Relaxed structures from a DFT study of Ga on As's site next to interstitial H in GaAs (F-43m)

They can include metastable forms and reference structures, such as a clean host or a free molecule. Learned potentials proposed many of the starting structures, and made any amorphous part.

A periodic cell (As107Ga109H, charge -1), relaxed in HSE06:
217
Lattice="0 0 -17.0037 17.0042 0 0 0 -17.0043 0" pbc="T T T"
Ga 11.333 -17 -16.999
Ga 8.503 -14.166 -17
Ga 14.173 -8.504 -17
Ga 0.011 -5.652 -16.999
Ga 2.864 -2.768 -16.974
Ga 14.16 -2.83 -16.993
As 1.385 -15.588 -15.584
As 7.088 -15.584 -15.588
As 12.749 -15.581 -15.583
As 4.243 -12.764 -15.594
As 15.585 -12.751 -15.581
As 9.92 -12.748 -15.584
As 1.416 -9.919 -15.589
As 7.08 -9.921 -15.587
As 12.753 -9.919 -15.583
As 4.25 -7.079 -15.588
As 9.913 -7.091 -15.584
As 15.59 -7.081 -15.589
As 7.083 -4.253 -15.584
As 12.743 -4.258 -15.585
As 1.441 -4.246 -15.585
As 9.915 -1.417 -15.586
As 15.547 -1.413 -15.557
As 4.311 -1.418 -15.527
Ga 2.835 -16.996 -14.184
Ga 8.503 -17 -14.167
Ga 0.012 -14.166 -14.165
Ga 5.666 -14.171 -14.171
Ga 11.335 -14.168 -14.168
Ga 2.835 -11.341 -14.175
Ga 8.499 -11.335 -14.17
Ga 14.172 -11.336 -14.168
Ga 0 -8.502 -14.17
Ga 5.663 -8.5 -14.175
Ga 11.336 -8.502 -14.169
Ga 2.82 -5.67 -14.168
Ga 8.499 -5.668 -14.172
Ga 14.171 -5.668 -14.169
Ga 0 -2.838 -14.187
Ga 11.33 -2.837 -14.167
Ga 14.146 -0.007 -14.152
Ga 5.706 -2.825 -14.132
As 4.249 -15.584 -12.75
As 15.584 -15.587 -12.756
As 7.084 -12.752 -12.754
As 12.754 -12.753 -12.751
As 4.251 -9.921 -12.758
As 9.918 -9.919 -12.752
As 15.586 -9.917 -12.751
As 7.083 -7.086 -12.755
As 12.753 -7.085 -12.752
As 4.253 -4.253 -12.754
As 9.916 -4.255 -12.75
As 15.588 -4.25 -12.754
As 1.416 -1.416 -12.763
As 9.921 -15.584 -12.749
As 1.417 -12.745 -12.746
As 1.416 -7.092 -12.746
As 7.116 -1.412 -12.722
As 12.734 -1.42 -12.737
Ga 5.67 -17 -11.335
Ga 2.838 -14.166 -11.335
Ga 8.501 -14.168 -11.337
Ga 14.173 -14.174 -11.337
Ga 0 -11.336 -11.337
Ga 5.668 -11.335 -11.339
Ga 11.336 -11.337 -11.336
Ga 2.834 -8.507 -11.34
Ga 8.5 -8.501 -11.337
Ga 14.169 -8.501 -11.335
Ga 5.666 -5.668 -11.339
Ga 11.336 -5.669 -11.336
Ga 17.002 -5.67 -11.338
Ga 2.833 -2.831 -11.345
Ga 8.521 -2.835 -11.317
Ga 14.17 -2.836 -11.337
Ga 0.002 -0.002 -11.345
Ga 11.331 0.001 -11.327
As 1.417 -15.586 -9.923
As 7.089 -15.584 -9.917
As 12.754 -15.587 -9.917
As 9.92 -12.753 -9.918
As 15.586 -12.754 -9.921
As 4.254 -12.748 -9.918
As 1.418 -9.922 -9.929
As 7.086 -9.919 -9.92
As 12.753 -9.92 -9.919
As 4.253 -7.091 -9.925
As 9.918 -7.086 -9.919
As 15.585 -7.085 -9.917
As 1.417 -4.251 -9.923
As 7.088 -4.255 -9.921
As 12.752 -4.252 -9.918
As 4.252 -1.417 -9.923
As 9.932 -1.418 -9.906
As 15.587 -1.416 -9.922
Ga 2.838 -17 -8.505
Ga 0.002 -14.169 -8.504
Ga 5.67 -14.168 -8.503
Ga 11.337 -14.172 -8.501
Ga 2.836 -11.326 -8.51
Ga 8.502 -11.337 -8.502
Ga 14.169 -11.341 -8.503
Ga 5.669 -8.502 -8.502
Ga 11.336 -8.503 -8.502
Ga 17.001 -8.518 -8.516
Ga 2.836 -5.673 -8.512
Ga 8.502 -5.669 -8.502
Ga 14.168 -5.667 -8.501
Ga 0.001 -2.834 -8.505
Ga 5.67 -2.836 -8.508
Ga 11.345 -2.835 -8.493
Ga 8.511 0.001 -8.507
Ga 14.175 0.001 -8.501
As 4.255 -15.581 -7.089
As 9.921 -15.587 -7.084
As 15.59 -15.588 -7.083
As 7.087 -12.753 -7.084
As 12.754 -12.756 -7.084
As 1.417 -12.735 -7.103
As 4.255 -9.919 -7.085
As 9.919 -9.92 -7.085
As 15.584 -9.923 -7.088
As 1.422 -7.114 -7.113
As 7.086 -7.085 -7.085
As 12.752 -7.086 -7.086
As 4.253 -4.258 -7.095
As 9.92 -4.252 -7.086
As 15.586 -4.251 -7.086
As 1.419 -1.416 -7.091
As 7.101 -1.42 -7.104
As 12.758 -1.416 -7.08
Ga 0.033 -16.981 -5.665
Ga 8.501 -14.174 -5.665
Ga 14.175 -14.17 -5.664
Ga 2.832 -14.146 -5.688
Ga -0.001 -11.338 -5.668
Ga 5.67 -11.336 -5.666
Ga 11.335 -11.341 -5.669
Ga 2.838 -8.504 -5.665
Ga 8.503 -8.501 -5.669
Ga 14.167 -8.508 -5.671
Ga 0.001 -5.71 -5.711
Ga 5.669 -5.668 -5.667
Ga 11.337 -5.667 -5.67
Ga 2.845 -2.83 -5.678
Ga 8.501 -2.836 -5.669
Ga 14.178 -2.825 -5.66
Ga 5.686 -0.007 -5.692
Ga 11.337 0.001 -5.663
As 1.446 -15.555 -4.274
As 7.082 -15.587 -4.254
As 4.257 -12.751 -4.253
As 9.917 -12.754 -4.252
As 1.417 -9.921 -4.251
As 7.087 -9.917 -4.252
As 12.75 -9.923 -4.254
As 9.921 -7.085 -4.253
As 15.581 -7.092 -4.257
As 1.418 -4.306 -4.319
As 12.752 -4.251 -4.252
As 7.084 -4.25 -4.25
As 4.281 -1.413 -4.291
As 9.916 -1.416 -4.251
As 12.755 -15.588 -4.248
As 15.591 -12.755 -4.247
As 4.249 -7.081 -4.248
As 15.589 -1.385 -4.249
Ga 16.873 -2.993 -2.965
Ga 2.827 -0.034 -2.877
Ga 14.173 -16.981 -2.801
Ga 0.002 -14.188 -2.832
Ga 5.673 -14.167 -2.822
Ga 11.334 -14.169 -2.832
Ga 2.833 -11.343 -2.832
Ga 8.501 -11.336 -2.834
Ga 14.17 -11.338 -2.835
Ga 0 -8.502 -2.834
Ga 5.668 -8.502 -2.834
Ga 11.322 -8.518 -2.837
Ga 2.839 -5.652 -2.822
Ga 8.5 -5.67 -2.836
Ga 14.127 -5.71 -2.833
Ga 5.651 -2.838 -2.834
Ga 11.333 -2.834 -2.833
Ga 8.493 -0.002 -2.832
H 1 -2.696 -1.832
As 4.254 -15.588 -1.449
As 9.915 -15.586 -1.417
As 15.564 -15.555 -1.387
As 1.418 -12.762 -1.416
As 7.092 -12.745 -1.417
As 12.735 -12.735 -1.417
As 4.248 -9.919 -1.418
As 9.909 -9.922 -1.416
As 15.587 -9.921 -1.417
As 1.414 -7.08 -1.42
As 7.092 -7.092 -1.418
As 12.725 -7.114 -1.412
As 9.915 -4.251 -1.417
As 15.519 -4.306 -1.416
As 4.253 -4.246 -1.393
As 7.074 -1.416 -1.418
As 12.747 -1.416 -1.414
Ga 1.565 -1.232 -1.269
Ga 5.653 -16.996 0.001
Ga 2.829 -14.203 -0.005
Ga 14.15 -14.146 -0.002
Ga 0.002 -11.343 -0.001
Ga 5.662 -11.341 0.001
Ga 11.328 -11.326 0.002
Ga 2.834 -8.497 0
Ga 8.498 -8.507 0
Ga 5.67 -5.67 -0.014
Ga 11.326 -5.673 0.002
Ga 8.493 -2.831 -0.001
Ga 16.962 -0.034 -0.006

A periodic cell (As107Ga109H, charge +1), relaxed in HSE06:
217
Lattice="0 0 -17.0037 17.0042 0 0 0 -17.0043 0" pbc="T T T"
Ga 11.328 -16.996 -17.001
Ga 16.99 -16.975 -17.001
Ga 0.005 -11.344 -16.997
Ga 5.675 -11.343 -17
Ga 2.867 -8.537 -16.972
Ga 5.7 -5.683 -16.999
Ga 11.327 -5.664 -16.999
Ga 14.131 -2.801 -16.979
H 1.808 -3.877 -16.812
As 1.411 -15.579 -15.586
As 7.065 -15.607 -15.588
As 12.729 -15.562 -15.59
As 4.254 -12.757 -15.586
As 9.914 -12.757 -15.589
As 15.586 -12.752 -15.584
As 1.426 -9.934 -15.579
As 7.109 -9.942 -15.589
As 12.754 -9.918 -15.572
As 4.324 -7.145 -15.59
As 9.919 -7.087 -15.584
As 7.095 -4.256 -15.585
As 12.737 -4.243 -15.581
As 4.198 -1.472 -15.566
As 9.915 -1.414 -15.587
As 15.522 -1.344 -15.596
As 15.592 -7.08 -15.51
Ga 1.429 -4.243 -15.2
Ga 14.127 -16.958 -14.156
Ga 5.661 -14.182 -14.168
Ga 11.322 -14.161 -14.165
Ga 16.999 -14.167 -14.161
Ga 8.51 -11.351 -14.164
Ga 2.847 -11.347 -14.157
Ga 14.174 -11.34 -14.161
Ga 5.715 -8.543 -14.154
Ga 11.331 -8.5 -14.161
Ga 2.918 -5.791 -14.159
Ga 8.506 -5.675 -14.16
Ga 5.661 -2.879 -14.156
Ga 11.325 -2.822 -14.157
Ga 16.862 -2.766 -14.171
Ga 2.788 -0.012 -14.159
Ga 8.493 -0.006 -14.168
Ga 0.05 -8.525 -14.129
Ga 14.142 -5.623 -14.129
As 4.238 -15.605 -12.762
As 9.909 -15.588 -12.755
As 7.082 -12.764 -12.755
As 7.07 -1.427 -12.76
As 15.58 -15.578 -12.744
As 1.417 -12.755 -12.749
As 12.748 -12.751 -12.75
As 4.26 -9.927 -12.744
As 9.92 -9.925 -12.749
As 15.588 -9.92 -12.746
As 1.45 -7.115 -12.708
As 7.096 -7.093 -12.742
As 12.748 -7.086 -12.745
As 4.261 -4.289 -12.727
As 9.917 -4.251 -12.748
As 15.549 -4.223 -12.705
As 1.376 -1.421 -12.74
As 12.744 -1.407 -12.744
Ga 11.325 -16.999 -11.332
Ga 16.989 -16.994 -11.315
Ga 2.832 -14.178 -11.337
Ga 8.499 -14.173 -11.334
Ga 14.164 -14.163 -11.328
Ga 0.003 -11.34 -11.328
Ga 5.673 -11.348 -11.332
Ga 11.337 -11.336 -11.33
Ga 2.847 -8.533 -11.299
Ga 8.509 -8.509 -11.327
Ga 14.173 -8.499 -11.329
Ga 0.006 -5.664 -11.34
Ga 5.688 -5.682 -11.308
Ga 11.331 -5.667 -11.327
Ga 2.823 -2.847 -11.346
Ga 8.496 -2.836 -11.335
Ga 14.136 -2.821 -11.297
Ga 5.661 -0.007 -11.339
As 1.413 -15.58 -9.911
As 7.08 -15.591 -9.925
As 12.746 -15.583 -9.918
As 4.251 -12.761 -9.922
As 9.917 -12.754 -9.919
As 15.583 -12.749 -9.914
As 1.417 -9.936 -9.901
As 7.088 -9.926 -9.917
As 12.755 -9.917 -9.916
As 4.26 -7.096 -9.903
As 9.922 -7.089 -9.913
As 15.592 -7.08 -9.922
As 1.415 -4.252 -9.916
As 7.097 -4.254 -9.906
As 12.734 -4.251 -9.9
As 4.243 -1.425 -9.929
As 9.911 -1.415 -9.921
As 15.575 -1.408 -9.903
Ga 8.499 -17.001 -8.506
Ga 14.16 -16.993 -8.494
Ga 5.671 -14.172 -8.506
Ga 11.333 -14.167 -8.5
Ga 17 -14.162 -8.496
Ga 2.839 -11.347 -8.498
Ga 8.505 -11.339 -8.5
Ga 14.169 -11.332 -8.497
Ga 0.001 -8.501 -8.504
Ga 5.678 -8.512 -8.494
Ga 11.341 -8.503 -8.497
Ga 2.838 -5.67 -8.504
Ga 8.511 -5.671 -8.494
Ga 14.171 -5.667 -8.504
Ga 5.669 -2.834 -8.509
Ga 11.325 -2.828 -8.497
Ga 17.002 -2.831 -8.503
Ga 2.834 0 -8.509
As 4.252 -15.586 -7.094
As 9.916 -15.585 -7.087
As 15.58 -15.577 -7.083
As 7.086 -12.755 -7.087
As 1.416 -12.745 -7.083
As 12.752 -12.748 -7.084
As 4.257 -9.929 -7.084
As 9.922 -9.919 -7.084
As 15.588 -9.912 -7.083
As 1.419 -7.086 -7.088
As 7.094 -7.091 -7.083
As 12.76 -7.083 -7.083
As 4.255 -4.251 -7.09
As 9.927 -4.252 -7.084
As 15.585 -4.247 -7.088
As 1.415 -1.412 -7.09
As 7.085 -1.415 -7.094
As 12.743 -1.409 -7.084
Ga -0.002 -16.996 -5.68
Ga 5.674 -16.997 -5.681
Ga 11.331 -16.997 -5.665
Ga 2.84 -14.158 -5.685
Ga 8.504 -14.168 -5.669
Ga 14.167 -14.161 -5.664
Ga 5.674 -11.341 -5.666
Ga 11.338 -11.334 -5.666
Ga 17.001 -11.329 -5.667
Ga 2.84 -8.505 -5.68
Ga 8.51 -8.505 -5.665
Ga 14.171 -8.5 -5.666
Ga 0 -5.667 -5.682
Ga 5.676 -5.67 -5.68
Ga 11.34 -5.669 -5.67
Ga 2.846 -2.822 -5.685
Ga 8.514 -2.827 -5.687
Ga 14.166 -2.827 -5.68
As 1.409 -15.558 -4.281
As 7.085 -15.585 -4.255
As 12.749 -15.579 -4.251
As 4.255 -12.758 -4.252
As 9.92 -12.75 -4.252
As 1.431 -9.919 -4.252
As 7.091 -9.922 -4.251
As 4.261 -7.094 -4.263
As 9.93 -7.086 -4.251
As 7.115 -4.258 -4.283
As 1.423 -4.244 -4.273
As 12.747 -4.236 -4.257
As 4.259 -1.408 -4.264
As 9.912 -1.411 -4.253
As 15.576 -1.405 -4.264
As 15.586 -12.74 -4.249
As 12.758 -9.914 -4.249
As 15.595 -7.075 -4.247
Ga 2.846 -16.95 -2.889
Ga 14.15 -5.667 -2.855
Ga 2.859 -5.645 -2.879
Ga 0.02 -2.81 -2.88
Ga 5.725 -2.821 -2.892
Ga 8.501 -16.995 -2.834
Ga 14.165 -16.994 -2.836
Ga -0.001 -14.159 -2.839
Ga 5.675 -14.17 -2.834
Ga 11.336 -14.163 -2.833
Ga 2.841 -11.344 -2.834
Ga 8.508 -11.336 -2.833
Ga 14.17 -11.327 -2.832
Ga 0 -8.512 -2.847
Ga 5.677 -8.506 -2.835
Ga 11.342 -8.502 -2.833
Ga 8.513 -5.669 -2.84
Ga 11.325 -2.826 -2.837
As 4.34 -4.271 -1.494
As 1.397 -1.334 -1.491
As 4.25 -15.586 -1.417
As 9.917 -15.582 -1.419
As 15.581 -15.572 -1.426
As 1.418 -12.753 -1.417
As 7.088 -12.754 -1.418
As 12.755 -12.744 -1.417
As 4.26 -9.928 -1.423
As 9.927 -9.917 -1.417
As 15.599 -9.911 -1.405
As 1.481 -7.089 -1.42
As 7.1 -7.091 -1.426
As 12.759 -7.074 -1.408
As 9.919 -4.249 -1.418
As 15.57 -4.187 -1.433
As 7.087 -1.417 -1.418
As 12.74 -1.406 -1.426
Ga 2.958 -2.716 -0.27
Ga 16.762 -5.896 -0.243
Ga 2.835 -14.168 0.001
Ga 8.492 -14.18 -0.001
Ga 14.165 -14.162 0.001
Ga 11.336 -11.336 -0.001
Ga 8.51 -8.508 0.002
Ga 14.162 -8.508 0
Ga 8.505 -2.833 0.001
Ga 5.642 -0.027 -0.001

A periodic cell (As107Ga109H, net moment 1 μB), relaxed in HSE06:
217
Lattice="0 0 -17.0037 17.0042 0 0 0 -17.0043 0" pbc="T T T"
Ga 16.994 -16.987 -17.001
Ga 0.004 -11.335 -16.998
Ga 2.85 -8.507 -16.992
Ga 14.146 -8.525 -17
Ga 5.689 -5.681 -16.999
Ga 11.336 -5.666 -16.999
Ga 14.157 -2.819 -16.999
H 1.865 -3.834 -16.822
As 1.413 -15.58 -15.588
As 7.077 -15.596 -15.588
As 12.733 -15.567 -15.591
As 4.251 -12.754 -15.587
As 9.91 -12.762 -15.588
As 15.586 -12.752 -15.586
As 1.42 -9.919 -15.582
As 7.106 -9.939 -15.59
As 12.737 -9.935 -15.577
As 4.307 -7.131 -15.586
As 9.92 -7.088 -15.586
As 7.095 -4.255 -15.587
As 12.751 -4.249 -15.583
As 4.239 -1.434 -15.566
As 9.919 -1.417 -15.587
As 15.536 -1.362 -15.594
As 15.547 -7.124 -15.542
Ga 1.29 -4.389 -15.348
Ga 14.139 -16.971 -14.167
Ga 5.661 -14.178 -14.17
Ga 11.325 -14.165 -14.168
Ga 17 -14.168 -14.164
Ga 2.838 -11.337 -14.165
Ga 8.506 -11.35 -14.167
Ga 14.17 -11.341 -14.163
Ga 5.703 -8.532 -14.166
Ga 11.33 -8.506 -14.163
Ga 2.882 -5.734 -14.189
Ga 8.506 -5.675 -14.163
Ga 5.664 -2.872 -14.156
Ga 11.335 -2.832 -14.166
Ga 16.914 -2.803 -14.2
Ga 2.796 -0.01 -14.16
Ga 8.497 -0.006 -14.169
Ga 0.019 -8.51 -14.141
Ga 14.156 -5.656 -14.141
As 4.241 -15.6 -12.759
As 9.913 -15.59 -12.754
As 1.416 -12.753 -12.751
As 7.081 -12.762 -12.754
As 9.919 -4.252 -12.75
As 1.38 -1.426 -12.753
As 7.076 -1.425 -12.757
As 15.582 -15.583 -12.748
As 12.748 -12.756 -12.75
As 4.256 -9.923 -12.749
As 9.916 -9.927 -12.749
As 15.585 -9.926 -12.745
As 1.446 -7.108 -12.728
As 7.092 -7.092 -12.746
As 12.742 -7.09 -12.743
As 4.259 -4.287 -12.738
As 15.558 -4.23 -12.725
As 12.749 -1.412 -12.749
Ga 0.004 -5.669 -11.352
Ga 2.825 -2.847 -11.357
Ga 16.998 -17.002 -11.327
Ga 2.831 -14.176 -11.337
Ga 8.499 -14.174 -11.337
Ga 14.167 -14.169 -11.331
Ga -0.001 -11.341 -11.328
Ga 5.668 -11.343 -11.336
Ga 11.336 -11.338 -11.332
Ga 2.834 -8.524 -11.314
Ga 8.504 -8.508 -11.33
Ga 14.17 -8.503 -11.331
Ga 5.681 -5.674 -11.319
Ga 11.329 -5.671 -11.327
Ga 8.499 -2.837 -11.335
Ga 14.147 -2.835 -11.312
Ga 5.661 -0.008 -11.339
Ga 11.33 0 -11.336
As 1.413 -15.583 -9.914
As 7.081 -15.591 -9.925
As 12.748 -15.588 -9.918
As 4.25 -12.758 -9.921
As 9.916 -12.756 -9.919
As 15.583 -12.754 -9.913
As 1.415 -9.934 -9.904
As 7.084 -9.925 -9.918
As 12.753 -9.92 -9.916
As 4.255 -7.093 -9.913
As 9.917 -7.091 -9.911
As 15.591 -7.082 -9.924
As 1.414 -4.254 -9.924
As 7.095 -4.254 -9.908
As 12.738 -4.254 -9.904
As 4.241 -1.427 -9.93
As 9.916 -1.417 -9.92
As 15.579 -1.415 -9.913
Ga 14.166 -17.002 -8.499
Ga 5.669 -14.172 -8.507
Ga 11.335 -14.17 -8.502
Ga 17.001 -14.168 -8.497
Ga 2.836 -11.343 -8.499
Ga 8.503 -11.338 -8.502
Ga 14.17 -11.334 -8.497
Ga 0 -8.501 -8.504
Ga 5.67 -8.508 -8.499
Ga 11.339 -8.504 -8.497
Ga 2.834 -5.669 -8.507
Ga 8.506 -5.671 -8.494
Ga 14.173 -5.67 -8.504
Ga 0 -2.836 -8.507
Ga 5.666 -2.835 -8.509
Ga 11.331 -2.832 -8.499
Ga 2.833 -0.003 -8.509
Ga 8.5 0.001 -8.507
As 4.251 -15.587 -7.094
As 9.917 -15.587 -7.087
As 15.582 -15.585 -7.084
As 7.085 -12.755 -7.087
As 12.752 -12.752 -7.084
As 1.414 -12.746 -7.086
As 4.252 -9.924 -7.084
As 9.92 -9.921 -7.084
As 15.587 -9.914 -7.083
As 1.418 -7.085 -7.086
As 7.087 -7.091 -7.083
As 12.759 -7.086 -7.084
As 4.251 -4.252 -7.089
As 9.927 -4.254 -7.087
As 15.588 -4.25 -7.086
As 1.416 -1.417 -7.089
As 7.085 -1.416 -7.094
As 12.749 -1.415 -7.084
Ga 5.672 -17 -5.68
Ga 11.335 -17.001 -5.668
Ga 2.838 -14.158 -5.686
Ga 8.503 -14.169 -5.67
Ga 14.169 -14.167 -5.666
Ga -0.001 -11.33 -5.667
Ga 5.671 -11.338 -5.668
Ga 11.338 -11.335 -5.667
Ga 2.836 -8.503 -5.672
Ga 8.505 -8.504 -5.667
Ga 14.174 -8.499 -5.664
Ga 0.002 -5.667 -5.67
Ga 5.668 -5.671 -5.674
Ga 11.341 -5.669 -5.67
Ga 2.84 -2.829 -5.675
Ga 8.516 -2.83 -5.688
Ga 14.169 -2.832 -5.672
Ga 17.002 0 -5.674
As 1.41 -15.559 -4.281
As 7.085 -15.586 -4.256
As 12.752 -15.584 -4.252
As 4.253 -12.756 -4.254
As 9.92 -12.752 -4.252
As 15.585 -12.745 -4.252
As 7.087 -9.921 -4.252
As 12.756 -9.916 -4.25
As 4.252 -7.088 -4.252
As 9.927 -7.088 -4.254
As 7.116 -4.258 -4.284
As 1.422 -4.247 -4.256
As 12.75 -4.246 -4.255
As 4.259 -1.409 -4.262
As 9.916 -1.414 -4.255
As 15.584 -1.415 -4.254
As 1.422 -9.917 -4.249
As 15.592 -7.079 -4.244
Ga 2.841 -16.955 -2.884
Ga 5.724 -2.826 -2.888
Ga 8.504 -16.998 -2.836
Ga 14.168 -17.002 -2.835
Ga -0.001 -14.161 -2.838
Ga 5.673 -14.169 -2.836
Ga 11.338 -14.167 -2.835
Ga 2.838 -11.339 -2.835
Ga 8.505 -11.336 -2.835
Ga 14.173 -11.33 -2.833
Ga 0.007 -8.497 -2.829
Ga 5.671 -8.505 -2.834
Ga 11.341 -8.501 -2.834
Ga 2.84 -5.659 -2.841
Ga 8.512 -5.67 -2.84
Ga 14.165 -5.662 -2.839
Ga 0.007 -2.829 -2.843
Ga 11.331 -2.831 -2.838
As 4.337 -4.258 -1.487
As 1.41 -1.341 -1.482
As 4.253 -15.584 -1.42
As 9.919 -15.583 -1.42
As 15.583 -15.577 -1.425
As 1.417 -12.751 -1.418
As 7.087 -12.753 -1.419
As 12.754 -12.748 -1.419
As 4.253 -9.924 -1.42
As 9.924 -9.92 -1.419
As 15.592 -9.914 -1.411
As 1.432 -7.074 -1.401
As 7.097 -7.09 -1.425
As 12.756 -7.081 -1.413
As 9.921 -4.251 -1.419
As 15.58 -4.234 -1.416
As 7.09 -1.415 -1.421
As 12.744 -1.412 -1.423
Ga 2.983 -2.695 -0.22
Ga 11.331 -17 -0.001
Ga 2.835 -14.168 -0.002
Ga 8.494 -14.177 -0.003
Ga 14.167 -14.165 -0.001
Ga 5.671 -11.339 0
Ga 11.327 -11.346 -0.001
Ga 8.508 -8.507 -0.001
Ga 16.898 -5.748 -0.024
Ga 8.506 -2.834 -0.002
Ga 5.66 -0.01 0
